Formula & Space group & Method & Result \\
\hline
Pt9RhHf2 & P4/mmm, #123 & r²SCAN & Hf 5d electron count per atom (filled states) 2.9; mean energy of the filled hafnium 5d states measured from the Fermi level -4.01 eV; Rh 4d electron count per atom (filled states) 8.2; mean energy of the filled rhodium 4d states measured from the Fermi level -2.38 eV; Pt 5d electron count per atom (filled states) 8.9; mean energy of the filled platinum 5d states measured from the Fermi level -3.65 eV \\
NiCo5La12 & C2/m, #12 & r2SCAN+rVV10 & Ni 3d electron count per atom (filled states) 8.8; mean energy of the filled nickel 3d states measured from the Fermi level -2.37 eV \\
Pt2Sr2Ge & Fdd2, #43 & r²SCAN & Pt 5d electron count per atom (filled states) 9.3; mean energy of the filled platinum 5d states measured from the Fermi level -3.52 eV; Ge 4s electron count per atom (filled states) 1.6; mean energy of the filled germanium 4s states measured from the Fermi level -9.14 eV; Ge 4p electron count per atom (filled states) 3.4; mean energy of the filled germanium 4p states measured from the Fermi level -3.32 eV \\
Cs3PuP2O8 & C2/m, #12 & r2SCAN+U & P 3p electron count per atom (filled states) 1.1; occupied P 3p band centre relative to the VBM -6.60 eV; O 2p electron count per atom (filled states) 5.0; occupied O 2p band centre relative to the VBM -4.28 eV \\
PtGeS4 & C2/m, #12 & r2SCAN+rVV10 & Pt 5d electron count per atom (filled states) 8.2; occupied Pt 5d band centre relative to the VBM -4.16 eV; Ge 4s electron count per atom (filled states) 1.3; occupied Ge 4s band centre relative to the VBM -9.16 eV; Ge 4p electron count per atom (filled states) 2.2; S 3p electron count per atom (filled states) 4.4 \\
Ga2RuHf & P21/m, #11 & r²SCAN & Hf 5d electron count per atom (filled states) 2.9; mean energy of the filled hafnium 5d states measured from the Fermi level -2.81 eV; Ru 4d electron count per atom (filled states) 7.4; mean energy of the filled ruthenium 4d states measured from the Fermi level -2.58 eV; Ga 4s electron count per atom (filled states) 1.0; mean energy of the filled gallium 4s states measured from the Fermi level -7.43 eV \\
KHg2SeBr8 & P-1 & r2SCAN+rVV10 & K 3p electron count per atom (filled states) 6.0; occupied K 3p band centre relative to the VBM -12.46 eV; Hg 5d electron count per atom (filled states) 9.9; occupied Hg 5d band centre relative to the VBM -6.22 eV; Se 4p electron count per atom (filled states) 3.4; Br 4p electron count per atom (filled states) 5.4 \\
FrCuF3 & I4/mcm & r²SCAN & Cu 3d electron count per atom (filled states) 9.1; occupied Cu 3d band centre relative to the VBM -1.43 eV; F 2p electron count per atom (filled states) 5.7; occupied F 2p band centre relative to the VBM -2.81 eV \\
BiMnGaO5 & Pbam & r2SCAN+U & Bi 6s electron count per atom (filled states) 1.8; occupied Bi 6s band centre relative to the VBM -8.22 eV; Bi 6p electron count per atom (filled states) 1.2; occupied Bi 6p band centre relative to the VBM -4.24 eV; Mn 3d electron count per atom (filled states) 4.8; occupied Mn 3d band centre relative to the VBM -4.67 eV \\
In5GaBr6 & C2/m & r2SCAN+rVV10 & In 5s electron count per atom (filled states) 1.8; occupied In 5s band centre relative to the VBM -3.38 eV; In 5p electron count per atom (filled states) 1.0; Ga 4s electron count per atom (filled states) 1.9; occupied Ga 4s band centre relative to the VBM -3.74 eV; Ga 4p electron count per atom (filled states) 0.9 \\
La2NTe & Cccm, #66 & r2SCAN+rVV10 & La 5d electron count per atom (filled states) 1.7; occupied La 5d band centre relative to the VBM -2.88 eV; La 4f electron count per atom (filled states) 0.2; occupied La 4f band centre relative to the VBM -2.51 eV; N 2p electron count per atom (filled states) 3.7; occupied N 2p band centre relative to the VBM -2.96 eV \\
KCN & Cc, #9 & r²SCAN & K 3p electron count per atom (filled states) 6.0; occupied K 3p band centre relative to the VBM -10.79 eV; C 2p electron count per atom (filled states) 2.5; occupied C 2p band centre relative to the VBM -1.05 eV; N 2p electron count per atom (filled states) 3.7; occupied N 2p band centre relative to the VBM -1.71 eV \\
IrRhMg6Sr2 & Fm-3m, #225 & r²SCAN & Rh 4d electron count per atom (filled states) 9.2; mean energy of the filled rhodium 4d states measured from the Fermi level -2.32 eV; Ir 5d electron count per atom (filled states) 8.9; mean energy of the filled iridium 5d states measured from the Fermi level -2.35 eV \\
SnPd4Sc3 & P4/mmm, #123 & r²SCAN & Sn 5p electron count per atom (filled states) 3.1; mean energy of the filled tin 5p states measured from the Fermi level -3.42 eV \\
IrIn10S10 & Pbam, #55 & r2SCAN+rVV10 & In 5s electron count per atom (filled states) 1.1; mean energy of the filled indium 5s states measured from the Fermi level -5.10 eV; In 5p electron count per atom (filled states) 1.5; Ir 5d electron count per atom (filled states) 8.1; mean energy of the filled iridium 5d states measured from the Fermi level -1.95 eV; S 3p electron count per atom (filled states) 4.6 \\
Hg2PbCs3F9 & P-3m1, #164 & r²SCAN & Cs 5p electron count per atom (filled states) 6.0; occupied Cs 5p band centre relative to the VBM -7.00 eV; Pb 6s electron count per atom (filled states) 1.8; occupied Pb 6s band centre relative to the VBM -5.21 eV; Pb 6p electron count per atom (filled states) 0.7; occupied Pb 6p band centre relative to the VBM -4.36 eV \\